First-principles data

crystal  space group  system  functional  remark  E_surf [J m-2]  experiment
ordered Ta0.8Nb0.2C(100)  C2/m  18.3 Å slab  PET-OMAD-S (machine-learned potential)  -  3.68  -
rock-salt TiN  Fm-3m  (110) surface, 4.5 Å film  r²SCAN  -  3.14  -
MnNiSeTe(11-20)  P3m1  5.8 Å slab  PET-OMat-S (machine-learned potential)  -  0.20  -
CSi3(11-20)  P3m1  3.4 Å slab  GGA-PBE  -  0.55  -
hexagonal lanthanum sesquioxide(0001)  P-3m1  18.1 Å slab  WC  doubtful: it includes the strain energy of another functional's geometry  0.86  -
GaAlP2  R3m  (11-20) surface, 7.8 Å film  r²SCAN  doubtful: it includes the strain energy of another functional's geometry  0.97  -
β-Si3N4  P63/m  (0001) surface, 4.4 Å film  PBEsol+D3(BJ)  doubtful: it includes the strain energy of another functional's geometry  3.34  Si3N4 (phase not stated): mean surface energy = 1.8 J/m² (powder, clean, not oxidised)
GaAlO3(11-20)  R3c  4.9 Å slab  GGA-PBE  -  1.46  -
HfZrO4  I41/a  (110) surface, 7.2 Å film  WC  doubtful: it includes the strain energy of another functional's geometry  1.11  -
B20 rhodium monogermanide(001)  -  7.3 Å slab  r²SCAN  doubtful: it includes the strain energy of another functional's geometry  1.17  -
Mn2FeNi  P4/mmm  (110) surface, 8.0 Å film  MACE-MPA-0 (machine-learned potential)  -  1.85  -
nickel monohydride (NiH)  Fm-3m  (001) face, 11.2 Å slab  MACE-MPA-0 (machine-learned potential)  -  2.56  -